First-principles data

With hybrid DFT (HSE06), we obtain for Ge1 Mg2 O6 Si1 (C2/m) a Si–neighbour distance averaged over the 6 closest atoms of 1.809 Å and a Ge–neighbour distance averaged over the 6 closest atoms of 1.889 Å.
Calculations on Ge1 Ir1 Si1 (Pmn2$_1$) with DFT (r2SCAN) yield a Si–neighbour distance averaged over the 6 closest atoms of 2.563 Å.